Calculated properties

- orthorhombic TiRuGe (space group Ima2, orthorhombic), at the r2SCAN equilibrium geometry, lattice constants ordered c < a < b: PBEsol product ρλ of resistivity and mean free path (constant mean free path, along a) 23.2 ×10⁻¹⁶ Ω m², product ρλ of resistivity and mean free path (constant mean free path, along b) 78.8 ×10⁻¹⁶ Ω m², product ρλ of resistivity and mean free path (constant mean free path, along c) 58.5 ×10⁻¹⁶ Ω m², product ρλ of resistivity and mean free path (constant mean free path, from the conductivity's mean over directions) 41.1 ×10⁻¹⁶ Ω m²
- Hf2Co (space group Fd-3m), r2SCAN structure: LAK product ρλ of resistivity and mean free path (constant mean free path) 24.5 ×10⁻¹⁶ Ω m²
- D022 Al3Nb (space group I4/mmm), r2SCAN structure: PBEsol product ρλ of resistivity and mean free path (constant mean free path, along a) 80.1 ×10⁻¹⁶ Ω m², product ρλ of resistivity and mean free path (constant mean free path, along c) 57.0 ×10⁻¹⁶ Ω m², product ρλ of resistivity and mean free path (constant mean free path, from the conductivity's mean over directions) 70.6 ×10⁻¹⁶ Ω m²
- Zr5Pb3Si (space group P63/mcm), r2SCAN structure: r2SCAN product ρλ of resistivity and mean free path (constant mean free path, along a) 30.7 ×10⁻¹⁶ Ω m², product ρλ of resistivity and mean free path (constant mean free path, along c) 15.5 ×10⁻¹⁶ Ω m², product ρλ of resistivity and mean free path (constant mean free path, from the conductivity's mean over directions) 23.1 ×10⁻¹⁶ Ω m²
- C15 SrPd2, r²SCAN geometry: r²SCAN+SOC product ρλ of resistivity and mean free path (constant mean free path) 31.7 ×10⁻¹⁶ Ω m²
- rhombohedral NaSn2As2 (space group R-3m, rhombohedral), r²SCAN geometry: r2SCAN (remark: without dispersion, so weakly bound layers or chains may lie too far apart) product ρλ of resistivity and mean free path (constant mean free path, along a) 29.4 ×10⁻¹⁶ Ω m², product ρλ of resistivity and mean free path (constant mean free path, along c) 60.6 ×10⁻¹⁶ Ω m², product ρλ of resistivity and mean free path (constant mean free path, from the conductivity's mean over directions) 35.5 ×10⁻¹⁶ Ω m²
- tetragonal HfNi4P2 (space group P42/mnm, tetragonal), r²SCAN geometry: HSE06 product ρλ of resistivity and mean free path (constant mean free path, along a) 11.6 ×10⁻¹⁶ Ω m², product ρλ of resistivity and mean free path (constant mean free path, along c) 11.9 ×10⁻¹⁶ Ω m², product ρλ of resistivity and mean free path (constant mean free path, from the conductivity's mean over directions) 11.7 ×10⁻¹⁶ Ω m²
- tetragonal CaZn2Si2 (space group I4/mmm, tetragonal), r²SCAN geometry: r2SCAN product ρλ of resistivity and mean free path (constant mean free path, along a) 23.9 ×10⁻¹⁶ Ω m², product ρλ of resistivity and mean free path (constant mean free path, along c) 32.9 ×10⁻¹⁶ Ω m², product ρλ of resistivity and mean free path (constant mean free path, from the conductivity's mean over directions) 26.3 ×10⁻¹⁶ Ω m²
- hexagonal Zr5InPb3 (space group P63/mcm, hexagonal), r²SCAN geometry: HSE06 product ρλ of resistivity and mean free path (constant mean free path, along a) 37.8 ×10⁻¹⁶ Ω m², product ρλ of resistivity and mean free path (constant mean free path, along c) 15.3 ×10⁻¹⁶ Ω m², product ρλ of resistivity and mean free path (constant mean free path, from the conductivity's mean over directions) 25.4 ×10⁻¹⁶ Ω m²
- Cu3Au-type NaPb3, r²SCAN geometry: r²SCAN+SOC product ρλ of resistivity and mean free path (constant mean free path) 13.6 ×10⁻¹⁶ Ω m²
- NbRh (space group P2/m), r2SCAN structure, axes b < a < c: LAK (remark: the lattice has imaginary phonons at 295 K in one or more functionals) product ρλ of resistivity and mean free path (constant mean free path, from the conductivity's mean over directions) 7.85 ×10⁻¹⁶ Ω m²
- hexagonal BaZnPb (space group P63/mmc, hexagonal), r²SCAN geometry: PBEsol product ρλ of resistivity and mean free path (constant mean free path, along a) 68.8 ×10⁻¹⁶ Ω m², product ρλ of resistivity and mean free path (constant mean free path, along c) 175 ×10⁻¹⁶ Ω m², product ρλ of resistivity and mean free path (constant mean free path, from the conductivity's mean over directions) 86.2 ×10⁻¹⁶ Ω m²
- tetragonal PdSe (space group P42/m, tetragonal), r²SCAN geometry: r²SCAN+SOC (remark: its Fermi surface is small, so slight doping could change this greatly; it has a gap, or nearly one, in some functional, so may be no metal) product ρλ of resistivity and mean free path (constant mean free path, along a) 476 ×10⁻¹⁶ Ω m², product ρλ of resistivity and mean free path (constant mean free path, along c) 419 ×10⁻¹⁶ Ω m², product ρλ of resistivity and mean free path (constant mean free path, from the conductivity's mean over directions) 456 ×10⁻¹⁶ Ω m²
- tetragonal ZrCo2Si2 (space group I4/mmm, tetragonal): HSE06 (remark: not checked against measurements; this method has a lower state, which isn't used) product ρλ of resistivity and mean free path (constant mean free path, along a) 18.2 ×10⁻¹⁶ Ω m², product ρλ of resistivity and mean free path (constant mean free path, along c) 9.29 ×10⁻¹⁶ Ω m², product ρλ of resistivity and mean free path (constant mean free path, averaged over directions) 13.8 ×10⁻¹⁶ Ω m²
- CaAg2 (space group Imma), r2SCAN structure, axes a < b < c: LAK product ρλ of resistivity and mean free path (constant mean free path, along a) 12.0 ×10⁻¹⁶ Ω m², product ρλ of resistivity and mean free path (constant mean free path, along b) 19.3 ×10⁻¹⁶ Ω m², product ρλ of resistivity and mean free path (constant mean free path, along c) 15.8 ×10⁻¹⁶ Ω m², product ρλ of resistivity and mean free path (constant mean free path, from the conductivity's mean over directions) 15.1 ×10⁻¹⁶ Ω m²
- AuCu3-type YSn3 (space group Pm-3m, cubic), r²SCAN geometry: LAK product ρλ of resistivity and mean free path (constant mean free path) 8.95 ×10⁻¹⁶ Ω m²
- tetragonal BaPd2P2 (space group P4/mmm, tetragonal), r²SCAN geometry: LAK product ρλ of resistivity and mean free path (constant mean free path, along a) 18.5 ×10⁻¹⁶ Ω m², product ρλ of resistivity and mean free path (constant mean free path, along c) 39.2 ×10⁻¹⁶ Ω m², product ρλ of resistivity and mean free path (constant mean free path, from the conductivity's mean over directions) 22.4 ×10⁻¹⁶ Ω m²
- Cs-I, r²SCAN geometry: r²SCAN+SOC product ρλ of resistivity and mean free path (constant mean free path) 31.4 ×10⁻¹⁶ Ω m²
- hexagonal Y2Ni12As7 (space group P-6, hexagonal), r²SCAN geometry: r²SCAN+SOC product ρλ of resistivity and mean free path (constant mean free path, along a) 50.2 ×10⁻¹⁶ Ω m², product ρλ of resistivity and mean free path (constant mean free path, along c) 14.4 ×10⁻¹⁶ Ω m², product ρλ of resistivity and mean free path (constant mean free path, from the conductivity's mean over directions) 27.4 ×10⁻¹⁶ Ω m²
- BaCuBi (space group P63/mmc), r2SCAN structure: PBEsol (remark: without dispersion, so weakly bound layers or chains may lie too far apart; its Fermi surface is small, so slight doping could change this greatly; it has a gap, or nearly one, in some functional, so may be no metal) product ρλ of resistivity and mean free path (constant mean free path, along a) 216 ×10⁻¹⁶ Ω m², product ρλ of resistivity and mean free path (constant mean free path, along c) 478 ×10⁻¹⁶ Ω m², product ρλ of resistivity and mean free path (constant mean free path, from the conductivity's mean over directions) 264 ×10⁻¹⁶ Ω m²
- Cr3Si-type Mo3Si: r²SCAN+SOC (remark: not checked against measurements) product ρλ of resistivity and mean free path (constant mean free path) 9.71 ×10⁻¹⁶ Ω m²
- FeB-type HfSi: LAK (remark: not checked against measurements) product ρλ of resistivity and mean free path (constant mean free path, along a) 32.9 ×10⁻¹⁶ Ω m², product ρλ of resistivity and mean free path (constant mean free path, along b) 28.9 ×10⁻¹⁶ Ω m², product ρλ of resistivity and mean free path (constant mean free path, along c) 35.1 ×10⁻¹⁶ Ω m², product ρλ of resistivity and mean free path (constant mean free path, averaged over directions) 32.1 ×10⁻¹⁶ Ω m²
- tetragonal YGa6 (space group P4/nbm, tetragonal), r²SCAN geometry: r2SCAN product ρλ of resistivity and mean free path (constant mean free path, along a) 20.6 ×10⁻¹⁶ Ω m², product ρλ of resistivity and mean free path (constant mean free path, along c) 52.4 ×10⁻¹⁶ Ω m², product ρλ of resistivity and mean free path (constant mean free path, from the conductivity's mean over directions) 25.8 ×10⁻¹⁶ Ω m²
- orthorhombic La2Ni3 (space group Cmce, orthorhombic), relaxed using the r2SCAN functional, a the shortest axis and b the longest: PBEsol product ρλ of resistivity and mean free path (constant mean free path, along a) 16.3 ×10⁻¹⁶ Ω m², product ρλ of resistivity and mean free path (constant mean free path, along b) 17.4 ×10⁻¹⁶ Ω m², product ρλ of resistivity and mean free path (constant mean free path, along c) 16.7 ×10⁻¹⁶ Ω m², product ρλ of resistivity and mean free path (constant mean free path, from the conductivity's mean over directions) 16.8 ×10⁻¹⁶ Ω m²